First-principles data

DFT (r2SCAN) gives SmCdB5O10 (P21/c) a mean Bader basin volume V_Bader of Sm of 15.0 Å³, a mean Bader basin volume V_Bader of Cd of 13.8 Å³, a mean Bader basin volume V_Bader of B of 1.3 Å³ and a mean Bader basin volume V_Bader of O of 12.7 Å³.

DFT (r2SCAN) gives orthorhombic La2PtZn3 (Pmm2) a mean Bader basin volume V_Bader of La of 22.9 Å³, a mean Bader basin volume V_Bader of Pt of 27.4 Å³ and a mean Bader basin volume V_Bader of Zn of 21.0 Å³.

r²SCAN+rVV10 predicts that rhombohedral K2CdZr3S8 (R3m) has a mean Bader basin volume V_Bader of K of 22.4 Å³, a mean Bader basin volume V_Bader of Cd of 16.2 Å³, a mean Bader basin volume V_Bader of Zr of 12.4 Å³ and a mean Bader basin volume V_Bader of S of 31.5 Å³.

DFT (r2SCAN) gives Cs2Hg(CO3)2 (C2/m) a mean Bader basin volume V_Bader of Cs of 35.8 Å³, a mean Bader basin volume V_Bader of Hg of 22.6 Å³, a mean Bader basin volume V_Bader of C of 3.4 Å³ and a mean Bader basin volume V_Bader of O of 16.3 Å³.

r²SCAN+rVV10 predicts that monoclinic Tl3Sr2PaSe6 (C2/m) has a mean Bader basin volume V_Bader of Tl of 32.0 Å³, a mean Bader basin volume V_Bader of Sr of 19.6 Å³, a mean Bader basin volume V_Bader of Pa of 20.2 Å³ and a mean Bader basin volume V_Bader of Se of 36.0 Å³.

DFT (r2SCAN) predicts that tetragonal Ba2Pd4InGe3 (P-4m2) has a mean Bader basin volume V_Bader of Ba of 24.8 Å³, a mean Bader basin volume V_Bader of Pd of 22.0 Å³, a mean Bader basin volume V_Bader of In of 20.5 Å³ and a mean Bader basin volume V_Bader of Ge of 20.0 Å³.

DFT (r2SCAN) predicts that tetragonal Sr2MgNi3As4 (P-4m2) has a mean Bader basin volume V_Bader of Sr of 17.6 Å³, a mean Bader basin volume V_Bader of Mg of 6.0 Å³, a mean Bader basin volume V_Bader of Ni of 15.0 Å³ and a mean Bader basin volume V_Bader of As of 24.4 Å³.

DFT (r2SCAN) predicts that thortveitite-type Tm2Si2O7 has a mean Bader basin volume V_Bader of Tm of 12.8 Å³, a mean Bader basin volume V_Bader of Si of 2.7 Å³ and a mean Bader basin volume V_Bader of O of 15.3 Å³.